DFT results

rev-vdW-DF2 predicts that ordered SnS0.75Se0.25 (Amm2, no. 38) (1.5 GPa) (remark: doubtful: the gap is so narrow that the bands may be inverted) has a hole mass (harmonic mean over directions) of 0.094 m_e.
DFT (PBEsol) gives CuInMg2Se4 (I-4, no. 82) (6 GPa) a hole mass (harmonic mean over directions) of 0.408 m_e.
DFT (PBEsol) gives Sr2ZrTiO6 (Fm-3m) (remark: doubtful) a hole mass (harmonic mean over directions) of 1.197 m_e.
DFT (PBEsol) gives ordered KInAs0.75P0.25 (P1, no. 1) a hole mass (harmonic mean over directions) of 0.781 m_e.
hybrid DFT (HSE06) gives BaS6Ta2 (C2/m, no. 12) (under biaxial strain of +2% in the (100) plane, other dimensions fixed) (remark: doubtful) a hole mass (harmonic mean over directions) of 0.650 m_e.
PBEsol+D3 predicts that ClHOSr (P6_3mc, no. 186) (remark: doubtful) has a hole mass (harmonic mean over directions) of 1.808 m_e.
DFT (PBEsol) gives CaMgMo2N6 (P1, no. 1) (-1% isotropic strain within the (010) plane) (remark: doubtful: it relaxed to a cell whose proportions differ from the given one's by over 8%) a hole mass (harmonic mean over directions) of 0.960 m_e, an energy relative to the unstrained cell of 1.499 meV/atom and a mean in-plane stress, positive in tension of -1.604 GPa.
r²SCAN+D3(BJ) gives At2ClLa (R3m, no. 160) a hole mass (harmonic mean over directions) of 0.534 m_e, a shear modulus (Hill average) of 7.41 GPa, a Young's modulus (Hill average) of 19.83 GPa, an elastic constant C11 of 50.08 GPa and an elastic constant C12 of 35.71 GPa.
vdW-DF-C09 predicts that 15R-zinc sulphide (R3m, no. 160) (+1.5% [0001] uniaxial strain) has a hole mass (harmonic mean over directions) of 0.426 m_e. As measured, unstrained ZnS (phase not stated) has a hole mass of 0.57 m_e (weighted average).
DFT (LDA) gives B2 cesium bromide (under biaxial strain of -2.4% in the (110) plane, other dimensions fixed) a hole mass (harmonic mean over directions) of 0.827 m_e, an energy relative to the unstrained cell of 7.118 meV/atom and a mean in-plane stress, positive in tension of -1.446 GPa.
DFT (r2SCAN) predicts that Be3HgS7Zn3 (R3m, no. 160) has a hole mass (harmonic mean over directions) of 0.787 m_e.
rev-vdW-DF2 predicts that Bi2S2Se (R3m, no. 160) has a hole mass (harmonic mean over directions) of 0.332 m_e, a shear modulus (Hill average) of 22.34 GPa, a Young's modulus (Hill average) of 55.47 GPa, an elastic constant C11 of 89.30 GPa and an elastic constant C12 of 25.22 GPa.
DFT (PBEsol) predicts that Cs2I3Tl (Immm, no. 71) has a hole mass (harmonic mean over directions) of 1.183 m_e.
mBJ predicts that ordered Cd0.2Hg0.2Zn0.6Se (Imm2, no. 44) (under biaxial strain of +3% in the (001) plane, other dimensions fixed) has a hole mass (harmonic mean over directions) of 0.402 m_e.
SOGGA predicts that C16H12N8Se2 (P-1) (at 4.5 GPa) has a hole mass (harmonic mean over directions) of 2.346 m_e.
DFT (PBEsol) gives ordered CsCaP0.5As0.5 (P4mm, no. 99) a hole mass (harmonic mean over directions) of 0.990 m_e, a shear modulus (Hill average) of 12.05 GPa, a Young's modulus (Hill average) of 30.76 GPa, an elastic constant C11 of 47.77 GPa and an elastic constant C12 of 7.74 GPa.